Task: estimate the PBEsol result for Nb4AsP3 (Pmm2) (-1.5% biaxial strain in the (001) plane).
Answer: density of states within about 0.2 eV of the Fermi energy 0.161 states/eV per atom, ΔE vs. the undeformed cell 8.676 meV atom⁻¹ and average in-plane stress (σxx + σyy)/2 (tensile > 0) -5.751 GPa

Q: What does WC give for CoRhBaSb2 (I-4m2)?
A: The density of states within about 0.2 eV of the Fermi energy is 0.638 states/eV per atom, the degree of spin polarisation around EF is -1.18 % and the max. atomic spin moment ms is 1.231 μB.

Q: What does optPBE-vdW give for IrMn3Hf2 (R-3m) (remark: not the ground state)?
A: The density of states within about 0.2 eV of the Fermi energy is 0.999 states/eV per atom, the degree of spin polarisation around EF is 14.54 % and the max. atomic spin moment ms is 1.644 μB.

Q: What does r2SCAN give for Al3Ru2 (I4/mmm)?
A: The density of states within about 0.2 eV of the Fermi energy is 0.239 states/eV per atom, the unscreened plasma energy averaged over polarisation directions is 4.421 eV, the unscreened plasma energy in the basal plane is 4.956 eV, the ħω_p,c is 3.086 eV, the orientationally averaged ρλ figure of merit is 16.90 10⁻¹⁶ Ω m² and the product of resistivity and electron mean free path in the ab plane is 13.75 10⁻¹⁶ Ω m².